DFT results

DFT (r2SCAN) run on ordered GaTe0.75Se0.25 (P3m1, trigonal), Bi incorporated on the Se sublattice (Bi_Se), sublattice concentration 1/4 (remark: doubtful: it includes the strain energy of another functional's geometry) finished: substitution energy = 1.71 eV
vdW-DF run on PtPdSi2(010) surface (Pmc21, orthorhombic), 6.1 Å slab finished: density of states within about 0.2 eV of the Fermi level = 0.467 states/eV per atom
DFT (PBE) run on ordered W0.75Mo0.25 (R-3m, rhombohedral), Cr incorporated on the Mo sublattice (Cr_Mo), +1% (0001) biaxial strain ({111} of the parent cubic lattice), 20% Cr-doped finished: density of states within about 0.4 eV of the Fermi level = 0.552 states/eV per atom
DFT (PBEsol) run on LaBiAl2O6 (R3, rhombohedral) finished: mean electron mass = 0.35 electron masses
DFT (PBE) run on LiBC (P63/mmc, hexagonal) finished: energy of formation = -0.43 eV per atom
DFT-LDA run on NiAs-type TiAs(11-20) surface, 7.2 Å slab finished: density of states within about 0.4 eV of the Fermi level = 0.765 states/eV per atom
PET-OMat-S (machine-learned potential) run on InGaAl2O6 (Cm, monoclinic), Sn incorporated on the In sublattice (Sn_In), sublattice concentration 1/4 finished: substitution energy = 0.45 eV
vdW-DF-cx run on NiPt(11-20) surface (P-6m2, hexagonal), 6.8 Å slab (remark: doubtful: it includes the strain energy of another functional's geometry) finished: surface energy = 2.55 J/m²
DFT-LDA run on SnSeS(110) surface (Imma, orthorhombic), 5.4 Å slab finished: electron affinity = 5.10 eV
DFT-LDA run on ordered Sn0.25Ge0.125Si0.625 (Amm2, orthorhombic) finished: shear modulus (Hill average) = 51.26 GPa, Young's modulus (Hill average) = 126.0 GPa, highest zone-centre vibration of the computed cell = 472.2 cm⁻¹, energy of mixing from Ge3Si5 and Sn3Si5 in the Amm2 structure = -11.37 meV/atom, Poisson's ratio (Hill average) = 0.229, Vickers hardness (empirical estimate) = 7.740 GPa
DFT (r2SCAN) run on HfSiC2 (R3m), (11-20) surface, 5.0 Å film finished: mean distance to the nearest neighbour = 1.921 Å, distance between the film's outermost nuclei = 3.543 Å, shortest distance between two atoms = 1.804 Å
DFT (PBE) run on Cs2AgGaF6(110) surface (Fm-3m, cubic), 9.5 Å slab finished: ionization potential = 6.38 eV
DFT (PBEsol) run on In2GaAlAs2P2 (P1, triclinic), Zn incorporated on the In sublattice (Zn_In) (site 1 of 4), sublattice concentration 1/8 finished: calculated widest gap near the Fermi level = 0.565 eV, calculated gap between filled and empty levels = 0.000 eV
DFT (PBE) run on AlInO3(11-20) surface (R3c, rhombohedral), 7.8 Å slab finished: ionization potential = 6.53 eV
DFT (r2SCAN) run on GeSiO4 (P21), neutral Ge vacancy, 24-atom cell finished: calculated widest gap near the Fermi level = 2.444 eV, calculated gap between filled and empty levels = 1.454 eV
DFT (PBEsol) run on KCl(001) surface, 18.7 Å slab finished: calculated band gap = 5.05 eV [experiment: bulk KCl (Fm-3m): band gap 8.4 eV (direct)]